Simulation summary

We ran RPBE on the hcp Ru(0001) / 7 atomic planes of bcc Mo(110) / hcp Ru(0001) junction (listed from the bottom up, matched at 15:14:15 surface cells, strained by up to 1.8%, each crystal's close-packed rows turned from the last one's by 11° then 11°) (remark: the same calculation in r2SCAN missed its lab check; an idealized interface) and found that its thermodynamic work of adhesion, Mo/upper Ru interface is 4.25 J m⁻².
We ran RPBE on the L12 Al3Sc(111) / C11b WSi2(110) junction (listed from the bottom up, matched at 4:7 surface cells, strained by up to 2%, each crystal's close-packed rows turned from the last one's by 10°) (remark: the same calculation in r2SCAN missed its lab check; an idealized interface) and found that its adhesion work W<sub>a</sub> of WSi<sub>2</sub> on underlying Al<sub>3</sub>Sc is 2.16 J m⁻².
We ran RPBE on the L12 Al3Sc(111) / 3 atomic planes of Ta-terminated rock-salt TaN(111) / L12 Al3Sc(111) junction (listed from the bottom up, matched at 4:13:4 surface cells, strained by up to 2.1%, each crystal's close-packed rows turned from the last one's by 14° then 14°, the two leads aligned) (remark: the same calculation in r2SCAN missed its lab check; an idealized interface) and found that its work of adhesion at the upper TaN/Al<sub>3</sub>Sc interface is 3.02 J m⁻².
When the Ta-terminated rock-salt TaN(111) / fcc Cu(111) junction (listed from the bottom up, matched at 9:13 surface cells, strained by up to 1.2%, each crystal's close-packed rows turned from the last one's by 14°) is calculated with GGA-PBEsol (remark: the same calculation in r2SCAN missed its lab check; an idealized interface), the W<sub>adh</sub> for TaN (bottom)/Cu (top) is 4.25 J m⁻².
When the coincidence interface of Ir(111) with N-terminated WC-type TaN(0001) (matched at 16:13 surface cells, rotated by 13.9°, TaN strained by 2.7% and 2.7%) is calculated with r2SCAN+rVV10 (remark: the same calculation in r2SCAN missed its lab check; an idealized interface; its electronic or magnetic state is unsure; the parted face is only metastable), the interfacial adhesion energy is 2.98 J m⁻².
When the junction of (110)-oriented bcc molybdenum with (0001)-oriented C40-phase NbSi<sub>2</sub> (listed from the bottom up, matched at 11:4 surface cells, strained by up to 2.4%, each crystal's close-packed rows turned from the last one's by 11°) is calculated with r²SCAN (remark: this method missed its lab check; an idealized interface), the W<sub>adh</sub>, NbSi<sub>2</sub> on Mo is 4.25 J m⁻².
When the bcc Mo(001) / Si-terminated fluorite CoSi2(001) junction (listed from the bottom up, matched at 13:9 surface cells, strained by up to 0.4%, each crystal's close-packed rows turned from the last one's by 34°) is calculated with RPBE (remark: the same calculation in r2SCAN missed its lab check; an idealized interface), the W<sub>adh</sub>, CoSi<sub>2</sub> on Mo is 3.78 J m⁻².
When the CsCl-type IrAl(110) / 7 atomic planes of N-terminated rock-salt TaN(111) / CsCl-type IrAl(110) junction (listed from the bottom up, matched at 8:12:8 surface cells, strained by up to 3.2%, each crystal's close-packed rows turned from the last one's by 7° then 7°) is calculated with GGA-PBEsol (remark: the same calculation in r2SCAN missed its lab check; an idealized interface; a layer is distorted or partly rebuilt; a lower structure may exist), the work of adhesion at the upper TaN/IrAl interface is 1.88 J m⁻².
We ran r²SCAN on Ir(111) under a methylated silica monolayer that faces it with 4 methyl groups per Si8O12 cell (a model of a low-k dielectric) (remark: not checked against measurements; an idealized interface) and found that its interfacial adhesion energy is 0.053 J m⁻².
When the bcc molybdenum (110) junction with a 7-atomic-plane N-terminated rock-salt TaN(111) liner (listed from the bottom up, matched at 6:5:6 surface cells, strained by up to 0.9%, each crystal's close-packed rows turned from the last one's by 19° then 19°) is calculated with r²SCAN (remark: this method missed its lab check; an idealized interface), the work of adhesion per unit area of the upper Mo to the TaN is 2.60 J m⁻².
When the bcc Mo(110) / bcc W(110) junction (listed from the bottom up, strained by up to 0.3%, each crystal's close-packed rows turned from the last one's by 32°) is calculated with GGA-PBEsol (remark: the same calculation in r2SCAN missed its lab check; an idealized interface), the W<sub>a</sub> for W over Mo is 5.51 J m⁻².
We ran RPBE on the CsCl-type RhAl(110) / Si-terminated fluorite NiSi2(111) junction (listed from the bottom up, strained by up to 1.4%, each crystal's close-packed rows turned from the last one's by 9°) (remark: the same calculation in r2SCAN missed its lab check; an idealized interface) and found that its adhesion work W<sub>a</sub> of NiSi<sub>2</sub> on underlying RhAl is 1.79 J m⁻².